Formula, Space group, Functional, Result
Al6C3N2, "R-3m, #166", DFT-r2SCAN, (s11 + s12) at T = 0 K 2.27 1/TPa; elastic compliance S13 at 0 K -0.33 1/TPa; elastic compliance S33 at 0 K 2.56 1/TPa
InGaN2, "I-42d, #122", DFT-r2SCAN, (s11 + s12) at T = 0 K 5.25 1/TPa; elastic compliance S13 at 0 K -3.31 1/TPa; elastic compliance S33 at 0 K 8.90 1/TPa
Sr3CaIrO6, "R-3c, #167", DFT-r2SCAN, (s11 + s12) at T = 0 K 4.78 1/TPa; elastic compliance S13 at 0 K -1.39 1/TPa; elastic compliance S33 at 0 K 5.11 1/TPa
MgTi2O4, "I41/a, #88", r2SCAN+U, (s11 + s12) at T = 0 K 4.12 1/TPa; elastic compliance S13 at 0 K -2.30 1/TPa; elastic compliance S33 at 0 K 7.29 1/TPa
SrY2O4, Pnma, DFT-r2SCAN, elastic compliance S11 at 0 K 6.79 1/TPa; elastic compliance S22 at 0 K 4.36 1/TPa; elastic compliance S33 at 0 K 5.29 1/TPa; elastic compliance S12 at 0 K -1.32 1/TPa; elastic compliance S13 at 0 K -1.34 1/TPa; elastic compliance S23 at 0 K -1.27 1/TPa
chalcopyrite CuBS2, -, DFT-r2SCAN, (s11 + s12) at T = 0 K 5.69 1/TPa; elastic compliance S13 at 0 K -2.93 1/TPa; elastic compliance S33 at 0 K 8.71 1/TPa
Ca2Cu3O5, Cmmm, DFT-r2SCAN, elastic compliance S11 at 0 K 4.12 1/TPa; elastic compliance S22 at 0 K 4.18 1/TPa; elastic compliance S33 at 0 K 6.61 1/TPa; elastic compliance S12 at 0 K -2.10 1/TPa; elastic compliance S13 at 0 K -0.20 1/TPa; elastic compliance S23 at 0 K -0.53 1/TPa
Bi2Ge3O9, "P63/m, #176", DFT-r2SCAN, (s11 + s12) at T = 0 K 9.93 1/TPa; elastic compliance S13 at 0 K -3.83 1/TPa; elastic compliance S33 at 0 K 16.3 1/TPa
HoPtSn, "P-62m, #189", DFT-r2SCAN, (s11 + s12) at T = 0 K 5.50 1/TPa; elastic compliance S13 at 0 K -3.01 1/TPa; elastic compliance S33 at 0 K 9.30 1/TPa
BaAl2O(BO3)2, "R32, #155", DFT-r2SCAN, (s11 + s12) at T = 0 K 5.93 1/TPa; elastic compliance S13 at 0 K -3.43 1/TPa; elastic compliance S33 at 0 K 12.5 1/TPa
Zn3V2O8, Cmce, DFT-r2SCAN, elastic compliance S11 at 0 K 8.41 1/TPa; elastic compliance S22 at 0 K 6.52 1/TPa; elastic compliance S33 at 0 K 9.15 1/TPa; elastic compliance S12 at 0 K -0.67 1/TPa; elastic compliance S13 at 0 K -4.15 1/TPa; elastic compliance S23 at 0 K -3.28 1/TPa
Sr4IrO6, "R-3c, #167", DFT-r2SCAN, (s11 + s12) at T = 0 K 5.23 1/TPa; elastic compliance S13 at 0 K -1.57 1/TPa; elastic compliance S33 at 0 K 5.54 1/TPa
MgV2O4, "I41/a, #88", r2SCAN+U, (s11 + s12) at T = 0 K 4.70 1/TPa; elastic compliance S13 at 0 K -2.72 1/TPa; elastic compliance S33 at 0 K 7.29 1/TPa
kesterite CZTS, -, DFT-r2SCAN, (s11 + s12) at T = 0 K 11.7 1/TPa; elastic compliance S13 at 0 K -7.22 1/TPa; elastic compliance S33 at 0 K 18.7 1/TPa
hexagonal yttrium indium oxide, "P63cm, #185", DFT-r2SCAN, (s11 + s12) at T = 0 K 4.02 1/TPa; elastic compliance S13 at 0 K -1.70 1/TPa; elastic compliance S33 at 0 K 5.23 1/TPa
Ti2Si, "I4/mcm, #140", DFT-r2SCAN, (s11 + s12) at T = 0 K 3.13 1/TPa; elastic compliance S13 at 0 K -0.76 1/TPa; elastic compliance S33 at 0 K 3.64 1/TPa
Zn3WN4, "Pmn21, #31", DFT-r2SCAN, elastic compliance S11 at 0 K 5.46 1/TPa; elastic compliance S22 at 0 K 5.53 1/TPa; elastic compliance S33 at 0 K 4.66 1/TPa; elastic compliance S12 at 0 K -2.08 1/TPa; elastic compliance S13 at 0 K -1.29 1/TPa; elastic compliance S23 at 0 K -1.28 1/TPa
ZnGeN2 (zinc germanium nitride), "I-42d, #122", DFT-r2SCAN, (s11 + s12) at T = 0 K 4.23 1/TPa; elastic compliance S13 at 0 K -2.38 1/TPa; elastic compliance S33 at 0 K 6.52 1/TPa
SrSi2B2O8, Pnma, DFT-r2SCAN, elastic compliance S11 at 0 K 11.3 1/TPa; elastic compliance S22 at 0 K 6.32 1/TPa; elastic compliance S33 at 0 K 4.98 1/TPa; elastic compliance S12 at 0 K -3.80 1/TPa; elastic compliance S13 at 0 K -0.86 1/TPa; elastic compliance S23 at 0 K -1.21 1/TPa
YIr3B2, "P6/mmm, #191", DFT-r2SCAN, (s11 + s12) at T = 0 K 2.68 1/TPa; elastic compliance S13 at 0 K -1.53 1/TPa; elastic compliance S33 at 0 K 4.67 1/TPa
hexagonal perovskite Ba5Ta4O15, -, DFT-r2SCAN, (s11 + s12) at T = 0 K 3.63 1/TPa; elastic compliance S13 at 0 K -1.36 1/TPa; elastic compliance S33 at 0 K 6.28 1/TPa
Cu3Sn, P63/mmc, DFT-r2SCAN, (s11 + s12) at T = 0 K 6.13 1/TPa; elastic compliance S13 at 0 K -2.82 1/TPa; elastic compliance S33 at 0 K 7.40 1/TPa
La3Pt4Zn4, "Immm, #71", DFT-r2SCAN, elastic compliance S11 at 0 K 15.0 1/TPa; elastic compliance S22 at 0 K 19.5 1/TPa; elastic compliance S33 at 0 K 9.12 1/TPa; elastic compliance S12 at 0 K -11.1 1/TPa; elastic compliance S13 at 0 K -1.86 1/TPa; elastic compliance S23 at 0 K -3.85 1/TPa
rhombohedral Bi, R-3m, r2SCAN+rVV10, (s11 + s12) at T = 0 K 14.3 1/TPa; elastic compliance S13 at 0 K -10.2 1/TPa; elastic compliance S33 at 0 K 44.7 1/TPa
CaCo2Si2, "I4/mmm, #139", DFT-r2SCAN, (s11 + s12) at T = 0 K 3.75 1/TPa; elastic compliance S13 at 0 K -1.50 1/TPa; elastic compliance S33 at 0 K 7.34 1/TPa
chalcopyrite cadmium tin arsenide, -, r2SCAN+rVV10, (s11 + s12) at T = 0 K 14.6 1/TPa; elastic compliance S13 at 0 K -8.87 1/TPa; elastic compliance S33 at 0 K 23.8 1/TPa
SnGe7Te8, "R3m, #160", r2SCAN+rVV10, (s11 + s12) at T = 0 K 11.0 1/TPa; elastic compliance S13 at 0 K -5.89 1/TPa; elastic compliance S33 at 0 K 30.9 1/TPa
LaFeGe3, I4mm, DFT-r2SCAN, (s11 + s12) at T = 0 K 6.35 1/TPa; elastic compliance S13 at 0 K -2.20 1/TPa; elastic compliance S33 at 0 K 8.44 1/TPa